Simulation summary

[PBEsol] SnGeSi4N8 in Pm, Ga substituting for Si (site 3 of 4), 1 in 8 (remark: doubtful: the moment doesn't fit the electron count, so bands are partly filled on this k-mesh): total magnetization of the cell = 0.669 Bohr magnetons, maximum atom-resolved spin moment = 0.182 Bohr magnetons
[LDA+U] tetragonal TiPbO3, Ga atom occupying a Pb lattice site (Ga_Pb), 16.7% Ga: total magnetization of the cell = 1 Bohr magnetons, maximum atom-resolved spin moment = 0.498 Bohr magnetons
[vdW-DF2] Ga2Te5 in I4/m, Cr substituting for Ga, 1 in 8: total magnetization of the cell = 3 Bohr magnetons, maximum atom-resolved spin moment = 2.997 Bohr magnetons
[r2SCAN] rhombohedral perovskite AlBiO3, vanadium atom occupying an Al lattice site, 25% V: total magnetization of the cell = 2 Bohr magnetons, maximum atom-resolved spin moment = 1.626 Bohr magnetons
[r2SCAN+rVV10] FeRb2I4 in P2_1, monoclinic, neutral I vacancy (V_I) (site 3 of 4), 28-atom cell: total magnetization of the cell = 15 Bohr magnetons, maximum atom-resolved spin moment = 3.432 Bohr magnetons
[r2SCAN+D3(BJ)-ATM] CdK4Br6 in R-3c, rhombohedral, neutral Br vacancy (V_Br), 44-atom cell: total magnetization of the cell = 1 Bohr magnetons, maximum atom-resolved spin moment = 0.322 Bohr magnetons
[PBEsol] BaH2SiP4O14 in P-1, triclinic, Ge atom occupying a P lattice site (Ge_P) (site 2 of 2), 1 in 8: total magnetization of the cell = 1 Bohr magnetons, maximum atom-resolved spin moment = 0.232 Bohr magnetons
[SOGGA] Pd3MgO6 in Cmmm, orthorhombic, neutral Mg vacancy (V_Mg), 40-atom cell (remark: doubtful: the moment doesn't fit the electron count, so bands are partly filled on this k-mesh): total magnetization of the cell = 1.014 Bohr magnetons, maximum atom-resolved spin moment = 0.096 Bohr magnetons